DFT results

Calculations on Ir thermal ALD on Ir(111) with Ir(CH₂CHCH₂)₃ as the precursor and CH₃CH₂OH as the co-reactant (doses: 10 Pa for 2 s then 100 Pa for 10 s, with 5 s purges) with a mean-field microkinetic model on r2SCAN+rVV10//rev-vdW-DF2 (worse than guessing on published processes) (remark: this model missed its lab check; the precursor already loosens a ligand as it lands; the model has no sink for the precursor's carbon, so any that stays limits growth; no growth of Ir, with solid C favoured; that may be false, as this functional puts deposition too far uphill) yield a net Ir GPC at 200 °C of 0.014 atoms/nm².